{"formula": "SnMn₃Ge₂", "sg": "P6/mmm, no. 191", "xc": "PBEsol+DMFT", "largest lasting moment of a d shell in the paramagnet [μB]": 2.018, "largest instantaneous moment of a d shell [μB]": 2.659}
{"formula": "Ni₂Cu₃CoMn₂", "sg": "Fmmm, no. 69", "xc": "PET-OMat-S (machine-learned potential)", "bulk modulus [GPa]": 151}
{"formula": "Ti₅MgN₆", "sg": "C2/m, no. 12", "xc": "HSE06", "density of states within about 0.4 eV of the Fermi level [states/eV per atom]": 0.259}
{"formula": "In2Te", "sg": "P-3m1", "case": "Bi substituting for Te, 1 in 9", "xc": "r2SCAN", "lattice constant a [Å]": 4.394, "lattice constant c [Å]": 5.519, "mean distance from the doped site to its 6 nearest neighbours [Å]": 3.122, "change in volume per atom [%]": -0.944}
{"formula": "Nb2Cu3Al", "sg": "P63/mmc", "case": "(10-10) surface, 4.3 Å film", "xc": "HSE12s", "remark": "doubtful: it includes the strain energy of another functional's geometry", "surface energy [J/m²]": 1.94}
{"formula": "(112̄0) VScB₄ surface", "sg": "P6/mmm, no. 191", "case": "9.1 Å thin film", "xc": "LDA", "work function [eV]": 4.96}
{"formula": "ReO3-type WO₃", "case": "substitutional Ni impurity at the W site (NiW), substituted fraction x = 1/8", "xc": "PBEsol", "remark": "doubtful: the cell isn't fully relaxed", "substitution energy [eV]": 10.50}
{"formula": "CuPdCa₂P₂", "sg": "P6̄m2, no. 187", "case": "substitutional Mg impurity at the Ca site (MgCa), substituted fraction x = 1/18", "xc": "r2SCAN", "lattice constant a [Å]": 4.017, "lattice constant c [Å]": 8.162, "mean distance from the doped site to its 12 nearest neighbours [Å]": 3.045, "change in volume per atom [%]": -1.004}
{"formula": "MgMn2O8", "sg": "P-3m1", "case": "sheet, 1 layer", "xc": "r²SCAN+D3(BJ)", "hole mass (harmonic mean over directions) [m_e]": 2.052}
{"formula": "D019 Ti3In", "sg": "P63/mmc", "case": "Zr substituting for Ti, 1 in 18", "xc": "r2SCAN", "density of states within about 0.4 eV of the Fermi level [states/eV per atom]": 1.117}
{"formula": "PtPd₃Rh₄O₈", "sg": "R3̄m, no. 166", "xc": "PBEsol", "volume [Å³ per atom]": 11.8}
{"formula": "1T-VS₂", "sg": "P3̄m1, no. 164", "case": "substitutional Fe impurity at the vanadium site (Fe_V), 25% Fe substitution", "xc": "r²SCAN+D3(BJ)", "remark": "doubtful", "density of states within about 0.4 eV of the Fermi level [states/eV per atom]": 0.343, "spin polarisation near the Fermi level [%]": 69.04, "net spin moment of the cell [μB]": 1.038, "largest spin moment on one atom [μB]": 1.177}
{"formula": "Sn₂Hg₂Ag₃CuS₄Se₄", "sg": "P1, no. 1", "xc": "PET-OMAD-S (machine-learned potential)", "volume [Å³ per atom]": 24.7}
{"formula": "ordered Zr₀.₅Ti₀.₅B₂", "sg": "P6/mmm, no. 191", "case": "substitutional Nb impurity at the Ti site (NbTi), 25% Nb substitution", "xc": "TASK", "density of states within about 0.4 eV of the Fermi level [states/eV per atom]": 0.145}
{"formula": "Sn₃Pd₂RuMg₃", "sg": "P6̄2m, no. 189", "xc": "r²SCAN+SOC", "remark": "doubtful", "density of states within about 0.2 eV of the Fermi level [states/eV per atom]": 0.448}
{"formula": "HgTeSe₂", "sg": "C2/m, no. 12", "case": "2D sheet, 3L", "xc": "LDA", "ionization potential [eV]": 5.13}